Calculated properties

At the DFT-PBE level, β-tungsten diphosphide(010) (16.8 Å thick) shows a work function of 4.92 eV.
According to DFT-PBE, the (11-20) surface of InPb (R-3m) (14.0 Å film) has a work function of 3.68 eV.
According to DFT (LDA), a 2D sheet of trigonal VTeSe (No. 156) (2 layers thick) (remark: doubtful) has a work function of 5.29 eV.
According to DFT-PBEsol, orthorhombic WTaO₄(100) (No. 65) (14.0 Å thick) has a work function of 4.51 eV.
According to DFT-PBE, the (11-20) surface of HfMoN2 (P-6m2) (6.0 Å film) has a work function of 3.88 eV.
According to DFT-PBEsol, orthorhombic nickel germanide(001) (5.7 Å thick) has a work function of 4.41 eV.
At the DFT (LDA) level, a 2D sheet of monoclinic WNbS₄ (No. 8) (2 layers thick) shows a work function of 6.17 eV.
According to DFT (LDA), Cl-site S (S_Cl) in a sheet of yttrium monochloride (YCl) (12.5% S doping) (remark: doubtful) has a work function of 4.51 eV.
According to vdW-DF-cx, the (010) surface of TiIrSi2 (Pmc21) (13.9 Å film) has a work function of 4.57 eV.
At the DFT-PBE level, orthorhombic MoTi₃N₂(100) (No. 44) (4.1 Å thick) shows a work function of 3.41 eV.
At the DFT-PBE level, hexagonal VHfN₂(112̄0) (No. 187) (7.3 Å thick) shows a work function of 3.79 eV.
At the DFT (LDA) level, the (100) surface of WMoSi4 (Cmmm) (11.2 Å film) shows a work function of 4.51 eV.
At the revPBE level, rhombohedral WTiC₂(112̄0) (No. 166) (4.5 Å thick) shows a work function of 4.09 eV.
At the rev-vdW-DF2 level, the (001) surface of RhGe (Pnma) (6.5 Å film) shows a work function of 4.79 eV.
At the DFT-r2SCAN level, tetragonal GaZr₂(100) (No. 140) (9.9 Å thick) shows a work function of 3.04 eV.
According to DFT (LDA), orthorhombic AlCuNi(100) (No. 44) (4.1 Å thick) has a work function of 4.25 eV.
According to DFT-PBEsol, hexagonal ZrHfC₂(112̄0) (No. 187) (8.3 Å thick) has a work function of 3.58 eV.
At the r2SCAN+SOC level, the (11-20) surface of Ag3In (P-6m2) (7.7 Å film) shows a work function of 4.10 eV.
According to DFT-PBE, the (010) surface of TiIrO4 (Cmmm) (13.1 Å film) has a work function of 5.89 eV.
At the DFT-PBE level, the (110) surface of RuNiSi2 (P4/mmm) (4.1 Å film) shows a work function of 4.94 eV.
According to DFT-PBE, face-centered cubic cobalt(111) (10.2 Å thick) has a work function of 5.04 eV. Experiment gives Co (fcc, Fm-3m) a work function of 5 eV.
According to DFT-r2SCAN, orthorhombic WTi(100) (No. 65) (11.0 Å thick) has a work function of 3.83 eV.
At the DFT-r2SCAN level, orthorhombic Mo₂AsP(100) (No. 31) (6.6 Å thick) shows a work function of 4.45 eV.
At the DFT-PBEsol level, zinc-blende tantalum carbide(110) (17.0 Å thick) shows a work function of 4.15 eV. Measurements on TaC (Fm-3m) find a work function of 3.93 eV (298 K).